Simulation summary

cubic ordered Mg$_{0.75}$Hg$_{0.25}$Te [P$\bar{4}$3m], phosphorus dopant on a tellurium site, 1 in 16 by r²SCAN -> calculated width of the largest electronic gap close to E$_{F}$ 1.549 eV, calculated HOMO-LUMO gap 0.000 eV
orthorhombic Au$_{3}$Al$_{2}$ [Pnma], (100) slab, 6.0 Å film by BLYP -> DOS near E$_{F}$ (about ±0.2 eV) 0.362 states/eV per atom
rhombohedral ordered Ga$_{0.75}$Al$_{0.25}$P$_{0.625}$Sb$_{0.375}$ [R3m], sulfur dopant on a phosphorus site (site 1 of 5), 20% S by r²SCAN -> unit-cell parameter a 4.104 Å, c-axis length 78.30 Å, average distance from the dopant site to its 4 nearest neighbors 2.412 Å, per-atom volume change ΔV/V$_{0}$ 1.407 %
triclinic Cs$_{2}$Ba$_{3}$Cu$_{2}$Sb$_{2}$S$_{10}$ [P$\bar{1}$] by HSE -> calculated width of the largest electronic gap close to E$_{F}$ 2.458 eV, calculated HOMO-LUMO gap 2.458 eV
rhombohedral Ru$_{3}$Rh$_{3}$Co [R3m] by SOGGA (remark: doubtful: it includes the strain energy of another functional's geometry) -> formation energy per atom 0.1 eV atom⁻¹
Sc3Zn9Al2 [C2/m], neutral Al vacancy, 28-atom cell, from the pure elements by r²SCAN -> defect formation enthalpy ΔH$_{f}$ 1.6 eV
epsilon-nickel nitride, phosphorus dopant on a nitrogen site, 1 in 6 by SOGGA -> DOS near E$_{F}$ (about ±0.4 eV) 0.669 states/eV per atom
Ta$_{2}$Co$_{3}$Sn, film with its surfaces parallel to the (10$\bar{1}$0) planes, about 13 Å thick (on the ordered crystal's own axes) by HSE -> electron work function 4.6 eV
hexagonal VNi$_{2}$Ga [P6$_{3}$/mmc] by r2SCAN+rVV10 -> DOS near E$_{F}$ (about ±0.4 eV) 0.730 states/eV per atom
monoclinic Ti$_{3}$AgAl$_{4}$ [P2/m], tungsten dopant on a titanium site (next to 8 Al and 4 Ti), 8.33% W by MS-B86bl -> DOS near E$_{F}$ (about ±0.4 eV) 0.643 states/eV per atom
tetragonal ordered Ta$_{0.625}$Nb$_{0.375}$ [P4/mmm], (110) slab, 11.6 Å film by BEEF-vdW (remark: doubtful: it includes the strain energy of another functional's geometry) -> E$_{surf}$ 2.4 J/m^2
monoclinic TiV$_{4}$Cr [C2/m], (010) slab, 4.1 Å film by GGA-PBEsol -> electron work function 4.5 eV
ZrTaSn2S8 [P2/m], neutral Zr-on-Sn antisite (site 1 of 2), 24-atom cell by HSE06+D3(BJ) -> DOS near E$_{F}$ (about ±0.4 eV) 0.218 states/eV per atom
cubic Pd$_{3}$TlH [Pm$\bar{3}$m], germanium dopant on a thallium site, 1 in 7 by PBEsol+DMFT -> largest lasting magnetic moment of any d shell in the paramagnetic regime 0.016 μB, largest instantaneous d-electron local moment 0.690 μB
orthorhombic Ti$_{3}$Co$_{5}$ [Cmmm], hafnium dopant on a titanium site (8-fold site), 1 in 12 by GGA-PBEsol -> DOS near E$_{F}$ (about ±0.4 eV) 0.780 states/eV per atom, spin polarization around the Fermi energy -10.05 %, M$_{tot}$ per cell 2.156 μB, max. atomic spin moment m$_{s}$ 0.407 μB
monoclinic CaPd$_{4}$Au$_{8}$ [C2/m], neutral oxygen at an interstitial site, 26-atom cell, from the pure elements by MACE-MPA-0 (machine-learned potential) -> defect formation enthalpy ΔH$_{f}$ -0.3 eV
trigonal ordered PtSe$_{1.8}$Te$_{0.2}$ [P3m1], neutral selenium vacancy (site 7 of 9), 45-atom cell, from the pure elements by OFR2 (remark: doubtful: it includes the strain energy of another functional's geometry) -> defect formation enthalpy ΔH$_{f}$ 1.9 eV
MnSb2 [Pa-3], (111) surface, 3.7 Å film by r²SCAN -> E$_{surf}$ 0.5 J/m^2
tetragonal MgYAu$_{2}$ [P4/mmm], neutral yttrium vacancy, 32-atom cell, from the pure elements by HSE (remark: doubtful: it includes the strain energy of another functional's geometry) -> defect formation enthalpy ΔH$_{f}$ 2.1 eV
monoclinic TaNbMoP$_{3}$ [Cm], (010) slab, 6.5 Å film by r2SCAN+SOC (remark: doubtful: it includes the strain energy of another functional's geometry) -> E$_{surf}$ 2.5 J/m^2
As2O3 [C2], Ge substituting for As, 1 in 12 by rVV10 -> ΔE$_{sub}$ 0.6 eV
monoclinic Pb$_{3}$SnS$_{4}$ [C2/m] by r²SCAN -> formation energy per atom -0.6 eV atom⁻¹
rhombohedral Y$_{8}$NSe$_{3}$S$_{3}$ [R$\bar{3}$m], neutral interstitial nitrogen, 30-atom cell by GGA-PBEsol -> DOS near E$_{F}$ (about ±0.4 eV) 0.393 states/eV per atom
monoclinic ordered NbSe$_{0.75}$S$_{1.25}$ [Cm] by r2SCAN+rVV10 -> mean atomic volume 21 Å³ per atom